harmonic transition-state theory on optB88-vdW//rev-vdW-DF2 run on Ti(N(CH3)2)2Cl2* + Al(CH3)2* → Ti(N(CH3)2)2Cl* + Al(CH3)2Cl* on the Al-terminated Al3Ti(110) surface (remark: the same calculation in rev-vdW-DF2 missed its lab check on barriers; an adsorbate has partly split; further bonds break past the saddle) finished: log₁₀(k_−1/s⁻¹), reverse step, per site with θ = 1 for each reacting adsorbate, T = 300 °C = 6.9
harmonic transition-state theory on r2SCAN+rVV10//rev-vdW-DF2 run on reaction Mo(N(CH3)2)* → Mo* + N(CH3)2* on Mo(110) precovered with 10.7 O per nm², periodic surface cell of 1.12 square nanometres (remark: the same calculation in rev-vdW-DF2 missed its lab check on clean surfaces' barriers; the layer has a lower arrangement that the search missed; the barrier may be too high, as the path starts above the reactants' lowest state; the layer rearranges into a higher form than its reference, and a lower one may exist) finished: log₁₀(k_−1/s⁻¹), reverse step, per site with θ = 1 for each reacting adsorbate, T = 300 °C = 2.7
harmonic transition-state theory on r2SCAN+rVV10//rev-vdW-DF2 run on the reaction H2O* + Cl* → HCl* + OH* on Co/Si-terminated CoSi(100) (remark: the same calculation in rev-vdW-DF2 missed its lab check on barriers; the energy of spin polarization is rev-vdW-DF2's; only an estimate, as no saddle converged; the slab's lower magnetic state isn't used) finished: log₁₀(k_−1/s⁻¹), reverse step, per site with θ = 1 for each reacting adsorbate, T = 300 °C = 11.9
harmonic transition-state theory on RPBE//rev-vdW-DF2 run on reaction Ru(chd)(CO)3* → Ru(CO)3* + chd* on Ru/Si-terminated CsCl-type RuSi(110), chd: 1,3-cyclohexadiene (remark: the path may rise further; only an estimate, as no saddle converged) finished: log₁₀(k_−1/s⁻¹), reverse step, per site with θ = 1 for each reacting adsorbate, T = 300 °C = 0.3, log10 of the probability of reaction per surface impingement from the gas at 300 °C = -14.4
harmonic transition-state theory on optB88-vdW//rev-vdW-DF2 run on the reaction RuF* → Ru* + F* on Ru(0001) precovered with 11.8 O per nm², 1.02 nm² cell (remark: the same calculation in rev-vdW-DF2 missed its lab check on clean surfaces' barriers; the products may have a lower form, or attract) finished: log₁₀(k_−1/s⁻¹), reverse step, per site with θ = 1 for each reacting adsorbate, T = 300 °C = 13.1
harmonic transition-state theory on rev-vdW-DF2 run on Langmuir–Hinshelwood step RhCl3(a) + Al(a) → RhCl2(a) + AlCl(a) on the Al/Rh-terminated (110) face of RhAl (remark: this method missed its lab check on barriers; no saddle was found on the path) finished: log₁₀(k_−1/s⁻¹), reverse step, per site with θ = 1 for each reacting adsorbate, T = 300 °C = -1.9
harmonic transition-state theory on RPBE//rev-vdW-DF2 run on CuH* → Cu* + H* on Al-terminated θ-CuAl2(001) (remark: the surface itself rearranges; a lower minimum than the products' lies just after the saddle) finished: log₁₀(k_−1/s⁻¹), reverse step, per site with θ = 1 for each reacting adsorbate, T = 300 °C = 11.8
harmonic transition-state theory on RPBE//rev-vdW-DF2 run on Pt(CH3)2(CO)(ads) → Pt(CH3)2(ads) + CO(ads) on PtSi(011) with Si termination, axes b < a < c (remark: a pose with a barely broken bond is lower) finished: log₁₀(k_−1/s⁻¹), reverse step, per site with θ = 1 for each reacting adsorbate, T = 300 °C = 8.1
harmonic transition-state theory on rev-vdW-DF2 run on *CH3CCH → *CH3CC + *H on t-MoSi2(112) (tetragonal phase, Si-terminated) (remark: this method missed its lab check on barriers; the surface itself rearranges) finished: log₁₀(k_−1/s⁻¹), reverse step, per site with θ = 1 for each reacting adsorbate, T = 300 °C = 2.8
harmonic transition-state theory on RPBE//rev-vdW-DF2 run on elementary step Si2Cl6_ad → 2 SiCl3_ad on Si-terminated CoSi2(111) (remark: only an estimate, as no saddle converged) finished: log₁₀(k_−1/s⁻¹), reverse step, per site with θ = 1 for each reacting adsorbate, T = 300 °C = -13.4, log10 of the probability of reaction per surface impingement from the gas at 300 °C = -25.9
harmonic transition-state theory on rev-vdW-DF2 run on the reaction Mo((CH3)3CN)(NH3)* → Mo((CH3)3CNH)(NH2)* on Mo/N-terminated β-Mo2N(001) (remark: this method missed its lab check on barriers; the program warned about an electronic state) finished: base-10 logarithm of the reverse reaction rate constant in s⁻¹ at 300 °C = -4.6
harmonic transition-state theory on rev-vdW-DF2 run on Al(CH3CH(CH2)CH3)2* + Ta(CH3)3Cl2* → Al(CH3CH(CH2)CH3)2Cl* + Ta(CH3)3Cl* on the Al-terminated Al3Ta(110) surface (remark: this method missed its lab check on barriers; a pose with a barely broken bond is lower; further bonds break past the saddle) finished: log₁₀(k_−1/s⁻¹), reverse step, per site with θ = 1 for each reacting adsorbate, T = 300 °C = -2.5
harmonic transition-state theory on RPBE//rev-vdW-DF2 run on surface reaction AlH2Cl* → AlH2* + Cl* on the Al-terminated γ-TiAl(110) surface finished: log₁₀(k_−1/s⁻¹), reverse step, per site with θ = 1 for each reacting adsorbate, T = 300 °C = 11.7, log10 of the probability of reaction per surface impingement from the gas at 300 °C = 0.0
harmonic transition-state theory on rev-vdW-DF2 run on decomposition SiCl2I2* → SiCl2I* + I* over Ni-terminated δ-Ni2Si(100), indexed with b < a < c (remark: this method missed its lab check on barriers; a bond is so stretched that an adsorbate may be little more than its pieces; the barrier may be too low, as DFT didn't follow the whole path) finished: log₁₀(k_−1/s⁻¹), reverse step, per site with θ = 1 for each reacting adsorbate, T = 300 °C = -6.3
harmonic transition-state theory on optB88-vdW//rev-vdW-DF2 run on reaction TiCpCl3* → TiCpCl2* + Cl* on Si-terminated C54-TiSi2(111) precovered with 18.4 Si per nm², periodic surface cell of 1.36 square nanometres (remark: the same calculation in rev-vdW-DF2 missed its lab check on clean surfaces' barriers; the surface itself rearranges; the layer rearranges into a lower form than its reference; an adsorbed state may be short-lived; the layer is metastable; only an estimate, as no saddle converged; may be too fast, as any rise to the separated fragments isn't counted; a reactant or product has no intact minimum) finished: log₁₀(k_−1/s⁻¹), reverse step, per site with θ = 1 for each reacting adsorbate, T = 300 °C = -2.4
harmonic transition-state theory on r2SCAN+rVV10//rev-vdW-DF2 run on reaction NH3* + F* → NH2* + HF* on the Ir(211) surface (remark: the same calculation in rev-vdW-DF2 missed its lab check on barriers) finished: log₁₀(k_−1/s⁻¹), reverse step, per site with θ = 1 for each reacting adsorbate, T = 300 °C = 7.3